r2SCAN-D4/SMD//B3LYP-D4 predicts that the H$_{3}$O⁺-assisted aqueous reaction of HF with the low-k SiOCH model cluster Si(OSiH$_{3}$)(OH)$_{2}$-CH$_{3}$ that breaks the Si–C bond (associative route in 1 M pre-associated etchant with 3 extra explicit solvent waters) (remark: this method missed its lab check; the change with temperature is unreliable) has a log10 of the Eyring rate per bond in s⁻¹ (80 °C, 1 mol/L of preassociated etchant) of -10.4.

r2SCAN-D4/SMD//B3LYP-D4 predicts that Si-Br hydrolysis of Si(SiH$_{3}$)$_{3}$-Br by H2O (halogen-etched Si cluster model, aqueous) (with 1 more explicit water, in pure H2O, adduct-forming associative path) (remark: this method missed its lab check; the change with temperature is unreliable; rough, as its top isn't a saddle) has a log10 of the Eyring rate per bond in s⁻¹ (80 °C, in pure water) of 2.2 and a log10 of the Eyring rate per bond in s⁻¹ (160 °C, in pure water) of 2.9.

r2SCAN-D4/SMD//B3LYP-D4 gives the HO$_{2}$⁻(aq) oxidation of the Si–C bond of the SiC or SiCO cluster model Si(OH)$_{2}$F–CH$_{2}$SiH$_{3}$ (1 M etchant, +3 explicit H2O, multi-step oxidation) (remark: this method missed its lab check; the change with temperature is unreliable) a log10 of the Eyring rate per bond in s⁻¹ (80 °C, 1 mol/L of etchant) of 2.5.

PBE0-D3(BJ)/SMD//B3LYP-D4 predicts that the wet-etch step in which aqueous OH⁻ breaks the Si-O bond of the SiO$_{2}$ cluster model Si(OSiH$_{3}$)F$_{2}$-OSiH$_{3}$ (no added explicit waters, c(etchant) = 1 mol dm⁻³, via an associative pathway) (remark: this method missed its lab check; the change with temperature is unreliable; with so few waters the barrier may be far off) has a log10 of the Eyring rate per bond in s⁻¹ (80 °C, 1 mol/L of etchant) of 2.8.

LC-ωPBE-D3(BJ)/SMD//B3LYP-D4 predicts that the SiF$_{3}$-NHSiH$_{3}$ + H2O reaction in aqueous solution (Si–N cleavage, silicon nitride cluster model) (4 additional explicit water molecules, pure water, associative mechanism) (remark: this method missed its lab check; the change with temperature is unreliable; rough, as its top isn't a saddle; ωB97M-V's Si-N barriers are far below those from measured etch rates) has a log10 of the Eyring rate per bond in s⁻¹ (80 °C, in pure water) of 7.5 and a log10 of the Eyring rate per bond in s⁻¹ (160 °C, in pure water) of 6.9.

ωB97M-V/C-PCM//B3LYP-D4 gives the aqueous cleavage of the Al-Sb bond of Al(OH)2(H2O)-SbH2 (a cluster model of AlSb) by H3PO4 (3 further explicit waters, etchant at 1 mol/L, a path on which the metal first binds the new group) (remark: this method missed its lab check; the change with temperature is unreliable; the metal has fewer neighbors than in many solids, so may react far more easily than its film; the metal may hold too few waters; ωB97M-V's barriers on metals are below measured ones) a log10 of the Eyring rate per bond in s⁻¹ (80 °C, 1 mol/L of etchant) of 8.1.

PBE0-D3(BJ)/SMD//B3LYP-D4 gives the hydrolysis of the Si–O bond of Si(CH$_{3}$)(OH)$_{2}$-OSiH$_{3}$ (a low-k organosilicate cluster model) in aqueous solution (6 additional explicit water molecules, pure water, associative mechanism) (remark: this method missed its lab check; the change with temperature is unreliable) a log10 of the Eyring rate per bond in s⁻¹ (80 °C, in pure water) of -2.5 and a log10 of the Eyring rate per bond in s⁻¹ (160 °C, in pure water) of -1.7.

PBE0-D3(BJ)/SMD//B3LYP-D4 gives the wet-etch step in which aqueous HF$_{2}$⁻ breaks the Ta-O bond of the Ta$_{2}$O$_{5}$ cluster model TaO(OH)$_{2}$-OTaO(OH)$_{2}$ (with 1 additional explicit H₂O, etchant 1 mol/L, path beginning with the incoming ligand binding to the metal) (remark: this method missed its lab check; the change with temperature is unreliable; the metal has fewer neighbors than in many solids, so may react far more easily than its film; the metal may hold too few waters; with so few waters the barrier may be far off; ωB97M-V's barriers on metals are below measured ones; forms with a further bridge, which can be much lower, were left out) a log10 of the Eyring rate per bond in s⁻¹ (80 °C, 1 mol/L of etchant) of 4.9.